Calculations on a neutral vacancy on the antimony sublattice in Sc5Si2Sb (No. 69) (32 atoms/cell) with DFT (PBEsol) yield a near-Fermi-level density of states (DOS, window half-width ≈ 0.4 eV) of 1.270 states/eV per atom.
With hybrid DFT (HSE06), we obtain for ScNbCo4 (F-43m) a near-Fermi-level density of states (DOS, window half-width ≈ 0.4 eV) of 0.727 states/eV per atom.
Calculations on silver substituting for aluminum (site 3 of 4) in Al9CoMoNb (No. 149) (site fraction 1/27) with r2SCAN+SOC yield a near-Fermi-level density of states (DOS, window half-width ≈ 0.4 eV) of 0.621 states/eV per atom.
Calculations on B6C (No. 166) with hybrid DFT (HSE06) (remark: doubtful: the average over energy may be far from the value at the Fermi level itself, and can even change the other way) yield a near-Fermi-level density of states (DOS, window half-width ≈ 0.4 eV) of 0.060 states/eV per atom.
Calculations on platinum substituting for hafnium (4-fold site) in Hf3Si2 (No. 127) (site fraction 1/24) with TM yield a near-Fermi-level density of states (DOS, window half-width ≈ 0.4 eV) of 0.630 states/eV per atom.
Calculations on palladium substituting for platinum in PtIrGe (No. 216) (site fraction 1/8) with DFT (PBEsol) yield a near-Fermi-level density of states (DOS, window half-width ≈ 0.4 eV) of 0.344 states/eV per atom.
With r2SCAN+rVV10, we obtain for antimony substituting for palladium (site 2 of 2) in TiAl3-type InPd3 (No. 139) (doped with 6.67% antimony) a near-Fermi-level density of states (DOS, window half-width ≈ 0.4 eV) of 0.373 states/eV per atom.
With hybrid DFT (HSE06), we obtain for SnZnAgZr (No. 47) a near-Fermi-level density of states (DOS, window half-width ≈ 0.4 eV) of 0.291 states/eV per atom.
Calculations on Al2WTi3C2 (No. 156) with r2SCAN+SOC yield a near-Fermi-level density of states (DOS, window half-width ≈ 0.4 eV) of 0.375 states/eV per atom.
Calculations on TiZr2N2 (No. 12) with DFT (r2SCAN) yield a near-Fermi-level density of states (DOS, window half-width ≈ 0.4 eV) of 0.414 states/eV per atom.
Calculations on magnesium substituting for lead in Pb3Zr5Sb (No. 193) (site fraction 1/12) with DFT-LDA yield a near-Fermi-level density of states (DOS, window half-width ≈ 0.4 eV) of 0.619 states/eV per atom.
With mBEEF, we obtain for a neutral vacancy on the tungsten sublattice in Fe9W2Hf (No. 166) (36 atoms/cell) a near-Fermi-level density of states (DOS, window half-width ≈ 0.4 eV) of 0.774 states/eV per atom, a spin polarization near the Fermi level of -6.86 %, a total magnetization of the cell of 58.2 μB and a max. atomic spin moment m_s of 2.495 μB.
Calculations on I substituting for Se (site 1 of 4) in TaMoS2Se2 (P3m1) (1 in 12) with r2SCAN+D3(BJ) yield a near-Fermi-level density of states (DOS, window half-width ≈ 0.4 eV) of 0.445 states/eV per atom.
With HSE03, we obtain for gallium substituting for silicon in Fe3C-type Pt3Si (site fraction 1/8) a near-Fermi-level density of states (DOS, window half-width ≈ 0.4 eV) of 0.238 states/eV per atom.
Calculations on zinc substituting for copper (site 1 of 3) in Cu3NiLa2Si4 (No. 115) (site fraction 1/9) with hybrid DFT (HSE06) yield a near-Fermi-level density of states (DOS, window half-width ≈ 0.4 eV) of 0.268 states/eV per atom.
Calculations on a neutral vacancy on the silicon sublattice (site 3 of 8) in ordered Si0.5Ge0.3125Sn0.1875 (No. 1) (32 atoms/cell) with DFT (PBEsol) yield a near-Fermi-level density of states (DOS, window half-width ≈ 0.4 eV) of 0.187 states/eV per atom.
With DFT (PBEsol), we obtain for antimony substituting for bismuth in Bi3Y4 (No. 220) (site fraction 1/12) a near-Fermi-level density of states (DOS, window half-width ≈ 0.4 eV) of 0.921 states/eV per atom.
Calculations on a neutral selenium-on-tellurium antisite defect in SnHgCu2Se2Te2 (No. 42) (32 atoms/cell) with DFT (r2SCAN) yield a near-Fermi-level density of states (DOS, window half-width ≈ 0.4 eV) of 0.149 states/eV per atom.
With r2SCAN+rVV10, we obtain for arsenic substituting for sulfur (site 2 of 4) in MoTaS2Te2 (No. 156) (site fraction 1/12) a near-Fermi-level density of states (DOS, window half-width ≈ 0.4 eV) of 0.441 states/eV per atom, a spin polarization near the Fermi level of -8.29 %, a total magnetization of the cell of 4.61 μB and a max. atomic spin moment m_s of 0.397 μB.
With DFT (r2SCAN), we obtain for palladium substituting for rhodium in RhNbZr2 (No. 123) (site fraction 1/8) a near-Fermi-level density of states (DOS, window half-width ≈ 0.4 eV) of 0.933 states/eV per atom.
With DFT (PBEsol), we obtain for copper substituting for cobalt in Co2UGe2 (No. 139) (site fraction 1/10) a near-Fermi-level density of states (DOS, window half-width ≈ 0.4 eV) of 1.719 states/eV per atom and a max. atomic spin moment m_s of 1.566 μB.
Calculations on a neutral gallium-on-magnesium antisite defect (next to 4 Ga and 8 Mg) in SnGaMg6 (No. 123) (32 atoms/cell) with DFT (PBEsol) yield a near-Fermi-level density of states (DOS, window half-width ≈ 0.4 eV) of 0.379 states/eV per atom.
With DFT (r2SCAN), we obtain for Sn3AuPd12 (No. 123) a near-Fermi-level density of states (DOS, window half-width ≈ 0.4 eV) of 0.667 states/eV per atom.
With rev-vdW-DF2, we obtain for NbPtAg4 (P2/m) a near-Fermi-level density of states (DOS, window half-width ≈ 0.4 eV) of 0.656 states/eV per atom.